non-crystalline InGaZnO4 formed by cooling at 3 kelvin per picosecond, O atom (bonded to 3 In and 1 Zn at 1.94 to 2.39 Å), pristine structure from quench run 7
functional: LAK on r2SCAN geometries
remark: such values missed their lab check; a learned potential made the glass
¹⁷O quadrupolar coupling constant C_Q: 2.22 MHz